We ran PBEsol + Landauer transport on F at the Σ9 (221)[1-10] symmetric tilt grain boundary in fcc Cu (substituting for Cu, 2.61 solute atoms per nm²) (remark: the same calculation in r2SCAN missed its lab check on pure metals' clean boundaries) and found that its specific resistance added to the clean boundary's is 0.254 fΩ m², its specific resistance is 0.500 fΩ m², its mean electron reflection probability is 36.3 % and its Landauer conductance per area is 0.7265 ×10¹⁵ S/m². We ran r²SCAN + Landauer transport on an interstitial oxygen impurity at the 61.9° asymmetrical (1 -5 5)/(-7 -1 1) boundary (Σ = 17) in CoSi2 (fluorite structure) (site ranked 1 of 77 from the most stable by a learned potential, 0.99 solute atoms per nm²) (remark: this method missed its lab check on pure metals' clean boundaries; may depend on the cell's size; may not be converged) and found that its specific resistance added to the clean boundary's is 0.090 fΩ m², its specific resistance is 3.06 fΩ m², its mean electron reflection probability (incident from the (1 -5 5) grain) is 71.1 %, its mean electron reflection probability (incident from the (-7 -1 1) grain) is 70.7 % and its Landauer conductance per area is 0.2317 ×10¹⁵ S/m². When O at the Σ5(001) twist GB in fcc Rh (substituting for Rh, 1.38 solute atoms per nm²) is calculated with LAK + Landauer transport (remark: the same calculation in r2SCAN missed its lab check on pure metals' clean boundaries; the solute changed the boundary's structure; may not be converged), the specific resistance added to the clean boundary's is 0.050 fΩ m², the specific resistance is 0.426 fΩ m², the mean electron reflection probability is 50.5 % and the Landauer conductance per area is 1.187 ×10¹⁵ S/m². When NiAl (CsCl structure) Σ3 (112)[1-10] STGB containing S substituted for Ni (4.98 solute atoms per nm²) is calculated with PBEsol + Landauer transport (remark: the same calculation in r2SCAN missed its lab check on pure metals' clean boundaries; may not be converged), the specific resistance added to the clean boundary's is 1.41 fΩ m², the specific resistance is 1.69 fΩ m², the mean electron reflection probability is 64.0 % and the Landauer conductance per area is 0.3782 ×10¹⁵ S/m². We ran r²SCAN + Landauer transport on Cl segregated at the fcc Ir Σ5 (310)[001] symmetric tilt GB (substituting for Ir, 1.07 solute atoms per nm²) (remark: this method missed its lab check on pure metals' clean boundaries; may not be converged) and found that its specific resistance added to the clean boundary's is 0.003 fΩ m², its specific resistance is 0.792 fΩ m², its mean electron reflection probability is 61.8 % and its Landauer conductance per area is 0.7804 ×10¹⁵ S/m². When C at the Σ3 (111)[1-10] STGB of Mo (bcc) (interstitial, 2.91 solute atoms per nm²) is calculated with PBEsol + Landauer transport (remark: the same calculation in r2SCAN missed its lab check on pure metals' clean boundaries; may not be converged), the specific resistance added to the clean boundary's is 0.054 fΩ m², the specific resistance is 0.827 fΩ m², the mean electron reflection probability is 50.9 % and the Landauer conductance per area is 0.6153 ×10¹⁵ S/m². When O at the asymmetric 52.2° grain boundary (3 -4 0)/(2 -11 10) (Σ75) in CsCl-type RuAl (lowest arrangement found, 3.0 solute atoms per nm²) is calculated with LAK + Landauer transport (remark: the same calculation in r2SCAN missed its lab check on pure metals' clean boundaries), the specific resistance added to the clean boundary's is 0.285 fΩ m², the specific resistance is 1.70 fΩ m², the mean electron reflection probability (incident from the (3 -4 0) grain) is 69.6 %, the mean electron reflection probability (incident from the (2 -11 10) grain) is 69.8 % and the Landauer conductance per area is 0.4107 ×10¹⁵ S/m². When interstitial carbon in the asymmetric (-5 -3 4)/(-3 2 1) boundary with 31° misorientation in θ-phase CuAl2 (site ranked 31 of 95 from the most stable by a learned potential, 0.91 solute atoms per nm²) is calculated with LAK + Landauer transport (remark: the same calculation in r2SCAN missed its lab check on pure metals' clean boundaries), the specific resistance added to the clean boundary's is 0.142 fΩ m², the specific resistance is 1.18 fΩ m², the mean electron reflection probability (incident from the (-5 -3 4) grain) is 52.9 %, the mean electron reflection probability (incident from the (-3 2 1) grain) is 51.5 % and the Landauer conductance per area is 0.4440 ×10¹⁵ S/m². We ran r²SCAN + Landauer transport on an F atom in an interstitial site of the asymmetric 70° (10 -6 -4 1)/(8 -6 -2 -9) GB in hcp Ru (site ranked 1 of 79 from the most stable by a learned potential, 0.99 solute atoms per nm²) (remark: this method missed its lab check on pure metals' clean boundaries; the solute changed the boundary's structure) and found that its specific resistance added to the clean boundary's is 0.003 fΩ m², its specific resistance is 0.763 fΩ m², its mean electron reflection probability (incident from the (10 -6 -4 1) grain) is 51.7 %, its mean electron reflection probability (incident from the (8 -6 -2 -9) grain) is 57.5 % and its Landauer conductance per area is 0.7159 ×10¹⁵ S/m². When the L12 Al3Sc Σ5 (210)[001] symmetric tilt boundary with Ti replacing Sc (0.89 solute atoms per nm²) is calculated with LAK + Landauer transport (remark: the same calculation in r2SCAN missed its lab check on pure metals' clean boundaries; may not be converged), the specific resistance added to the clean boundary's is 0.010 fΩ m², the specific resistance is 1.57 fΩ m², the mean electron reflection probability is 47.4 % and the Landauer conductance per area is 0.3020 ×10¹⁵ S/m². We ran LAK + Landauer transport on Sn on the Si site at the (110) twin boundary in MnP-type NiSi (1.47 solute atoms per nm²) (remark: the same calculation in r2SCAN missed its lab check on pure metals' clean boundaries; may not be converged) and found that its specific resistance added to the clean boundary's is 0.12 fΩ m², its specific resistance is 1.31 fΩ m², its mean electron reflection probability is 44.0 % and its Landauer conductance per area is 0.3357 ×10¹⁵ S/m². We ran LAK + Landauer transport on B substituting for Si at the (131) twin boundary in C54 TiSi2 (2.74 solute atoms per nm², with a the shortest axis and c the longest) (remark: the same calculation in r2SCAN missed its lab check on pure metals' clean boundaries; may not be converged) and found that its specific resistance added to the clean boundary's is -0.060 fΩ m², its specific resistance is 1.85 fΩ m², its mean electron reflection probability is 53.7 % and its Landauer conductance per area is 0.2909 ×10¹⁵ S/m².